DFT results

## Sc3Sb2Te, (010)-oriented film, ~12 Å slab cut parallel to the {110} planes of the cubic parent structure
SOGGA results
work function: 4.03 eV

## (110) AuBi surface [Fm-3m], 10.3 Å slab
HISS+SOC results
remark: doubtful
work function: 4.48 eV

## (10-11) Nb6Cr7 surface [R-3m], 12.5 Å slab
hybrid DFT (HSE06) results
work function: 3.83 eV

## (110) Hf4MnFe3 surface [P4/mmm], 11.0 Å slab
DFT (r2SCAN) results
remark: doubtful
work function: 4.51 eV

## InGa2N2As [Imm2], (010) surface, 5.4 Å film
vdW-DF3-opt2 results
work function: 4.42 eV

## (100) Zr2Ge surface [I4/mmm], 3.9 Å slab
hybrid DFT (HSE06) results
work function: 3.60 eV

## NbW2Ge2Si4 [I4mm], (110) surface, 9.2 Å film
DFT-PBEsol results
work function: 4.35 eV

## TiNb10 [C2/m], (001) surface, 12.3 Å film
hybrid DFT (HSE06) results
work function: 3.63 eV

## LaPtGa2, (001) film, about 9 Å thick (on the ordered crystal's own axes)
DFT (r2SCAN) results
work function: 3.97 eV

## (001) SrMg3Cu surface [P2_1/m], 13.7 Å slab
r2SCAN+rVV10 results
work function: 3.77 eV

## Pt3Cu4 [I4/mmm], (001) surface, 12.1 Å film
r2SCAN+SOC results
work function: 5.63 eV

## (110) Co3Pt5 surface [P4/mmm], 3.8 Å slab
hybrid DFT (HSE06) results
work function: 5.20 eV

## Sc2HfZn6 [P6/mmm], (10-10) surface, 12.9 Å film
r2SCAN+SOC results
work function: 4.29 eV

## (11-20) Sc4NiCu2Ga surface [R-3m], 11.4 Å slab
r2SCAN+rVV10 results
work function: 3.72 eV

## (10-10) WNi2 surface [P6/mmm], 14.0 Å slab
PBEsol+SOC results
work function: 4.90 eV

## ordered Hf0.5Ti0.5Ni, (11-20)-oriented film, thickness: approx. 8 Å, indexing: ordered cell, substitution: Co for outermost Ni
DFT (r2SCAN) results
work function: 4.03 eV